First-principles data

an O vacancy near the interface of amorphous ZrO2 on amorphous SiO2, 5.6 Å into the amorphous SiO2 from interface 2, at a site bonded to 2 Si; HSE06 (remark: one site in one model; a metastable level; includes a wider rearrangement of the stack; not converged with the cell's size; this method missed its lab check; includes rebonding); vertical CTL (+1 → +2) referenced to the VBM of a-ZrO2: 0.94 eV; E(q = +2, geometry of q = +1) − E(q = +2, relaxed geometry): 2.12 eV; configuration coordinate displacement ΔQ for the +2/+1 transition: 3.8 amu^½ Å